Simulation summary

r²SCAN run on YNiSn3 (I4mm) finished: density of states at the Fermi level with spin-orbit coupling = 0.40 per eV per atom
r²SCAN run on Ba₂PtGa₅ (Cmcm) finished: density of states at the Fermi level with spin-orbit coupling = 0.27 per eV per atom
r²SCAN run on Au₄Ga₂Bi₃ (C2/m) finished: density of states at the Fermi level with spin-orbit coupling = 0.40 per eV per atom
r²SCAN run on NiRuSn₄ (I4/mcm) finished: density of states at the Fermi level with spin-orbit coupling = 0.41 per eV per atom
r²SCAN run on SrLaAuIn (F4̄3m) finished: density of states at the Fermi level with spin-orbit coupling = 0.79 per eV per atom
r²SCAN run on Pd3Sn2Sb (Cmcm) finished: density of states at the Fermi level with spin-orbit coupling = 0.47 per eV per atom
r²SCAN run on BaPt₄B (Pnma) finished: density of states at the Fermi level with spin-orbit coupling = 0.27 per eV per atom
r²SCAN run on Pt₃CuB (R3̄m) finished: density of states at the Fermi level with spin-orbit coupling = 0.46 per eV per atom, cohesion energy calculated with SO coupling = 5.31 eV per atom